Crystal  Symmetry  System  Method  Result
monoclinic HfN<sub>3</sub>Zr<sub>2</sub>  P2<sub>1</sub>/m  Zr<sub>Hf</sub><sup>×</sup>, 24-atom simulation cell  DFT-r2SCAN  DOS near E<sub>F</sub> (about ±0.4 eV) 0.305 states/eV per atom
rhombohedral ordered Ge<sub>1.5</sub>Si<sub>1.5</sub>C  R3m  Sb<sub>Si</sub> (next to 3 C and 1 Si), substituted fraction x = 1/12  PW91  DOS near E<sub>F</sub> (about ±0.4 eV) 0.140 states/eV per atom
tetragonal Al<sub>11</sub>Ni<sub>2</sub>TaTi<sub>2</sub>  P4mm  V<sub>Al</sub><sup>×</sup> (site 7 of 7), 32-atom simulation cell  DFT-PBEsol  DOS near E<sub>F</sub> (about ±0.4 eV) 0.419 states/eV per atom
trigonal CoMnS<sub>2</sub>  P-3m1  -  DFT-PBEsol  DOS near E<sub>F</sub> (about ±0.4 eV) 0.639 states/eV per atom; spin polarisation in the vicinity of the Fermi level 6.10 %; maximum local spin moment 2.462 μB
orthorhombic PdPtSi<sub>2</sub>  Pmc2<sub>1</sub>  Bi<sub>Si</sub> (next to 4 Pd, 2 Pt and 2 Si), substituted fraction x = 1/16  r²SCAN+D3(BJ)-ATM  DOS near E<sub>F</sub> (about ±0.4 eV) 0.257 states/eV per atom
tetragonal Al<sub>4</sub>CuRh  I422  -  revTPSS  DOS near E<sub>F</sub> (about ±0.4 eV) 0.417 states/eV per atom
hexagonal NbS<sub>4</sub>W  P-6m2  Cl<sub>S</sub> (next to 3 W), substituted fraction x = 1/16  DFT-PBE  DOS near E<sub>F</sub> (about ±0.4 eV) 0.384 states/eV per atom
orthorhombic ordered Hf<sub>0.5</sub>Ti<sub>0.5</sub>Si  Pmn2<sub>1</sub>  Zr<sub>Hf</sub>, 12.5% Zr substitution  DFT-PBEsol  DOS near E<sub>F</sub> (about ±0.4 eV) 0.348 states/eV per atom
Ag2Ti2SiGe  Pmn21  neutral Ti-on-Ag antisite (next to 2 Ag, 3 Ge, 1 Si and 6 Ti), 24-atom cell  DFT-PBEsol  DOS near E<sub>F</sub> (about ±0.4 eV) 0.707 states/eV per atom
Hf5ZrN6  P-3m1  -  DFT-PBE  DOS near E<sub>F</sub> (about ±0.4 eV) 0.309 states/eV per atom
monoclinic ordered Hf<sub>0.375</sub>Ti<sub>0.625</sub>Si  Pm  -  TPSS  DOS near E<sub>F</sub> (about ±0.4 eV) 0.355 states/eV per atom
hexagonal MoS<sub>4</sub>Zr  P-6m2  Nb<sub>Mo</sub>, 25% Nb substitution  DFT-r2SCAN  DOS near E<sub>F</sub> (about ±0.4 eV) 0.258 states/eV per atom
trigonal C<sub>2</sub>SiW  P3m1  P<sub>C</sub> (next to 3 Si and 1 W), 25% P substitution  DFT-PBEsol  DOS near E<sub>F</sub> (about ±0.4 eV) 0.432 states/eV per atom
cubic AuW  Pm-3m  -  DFT-PBEsol  DOS near E<sub>F</sub> (about ±0.4 eV) 1.143 states/eV per atom; enthalpy of mixing ΔH<sub>mix</sub> with respect to pure Im-3m tungsten and Im-3m gold 760.5 meV per atom
θ-TaN  P-6m2  -  DFT-PBE  DOS near E<sub>F</sub> (about ±0.4 eV) 0.050 states/eV per atom
monoclinic C<sub>5</sub>HfTa<sub>4</sub>  C2/m  -  r²SCAN+D3(BJ)  DOS near E<sub>F</sub> (about ±0.4 eV) 0.265 states/eV per atom